HSEsol gives cubic diindium monoxide (space group Pn-3m) (P = 2 GPa) a calculated energy band gap of 0.00 eV.
LDA gives monoclinic Mo3WSe3Te5 (space group Pm) (+1.5% biaxial strain parallel to (001)) a calculated energy band gap of 0.00 eV.
PBEsol gives tetragonal WTeCrMoSe12 (space group P4) a calculated energy band gap of 0.00 eV.
LDA gives Al4PAs3 (space group Amm2) (+5.4% shear strain between [001] and [010]) a calculated energy band gap of 1.02 eV.
AM05 gives tetragonal W2Ta (space group I4/mmm) (using the TaNi2 cell parameters) a calculated energy band gap of 0.00 eV.
PBEsol predicts that tetragonal Hg2BaP2 (space group I4/mmm) has a calculated energy band gap of 0.00 eV.
r2SCAN+D3(BJ) predicts that MoN (space group F-43m) has a calculated energy band gap of 0.00 eV. When MoN (phase not stated) is measured, the band gap is 0 eV (a metal, no gap).
PBE gives trigonal ordered W0.25Mo0.75N (space group P3m1) (P3m1 ordering, 6% unlike pairs) a calculated energy band gap of 0.00 eV.
r2SCAN+rVV10 gives tetragonal ZnSn2MgO4 (space group P4mm) a calculated energy band gap of 1.77 eV.
HSE06@PBE gives tetragonal ordered Ge0.25Si0.75O2 (space group P-4) (+0.8% biaxial strain parallel to (001)) a calculated energy band gap of 7.08 eV.
HSEsol gives MnSe (space group P63/mmc) a calculated energy band gap of 1.54 eV. In experiments on MnSe (NaCl type, Fm-3m), the band gap is 2.5 eV.
GFN1-xTB (tight binding) predicts that beta-trisilicon tetranitride ((11-20) plane strained biaxially by +1.6%, remaining dimensions unchanged) has a calculated energy band gap of 4.76 eV. In experiments on unstrained Si3N4 (amorphous), the band gap is 5.0 eV (approximate value).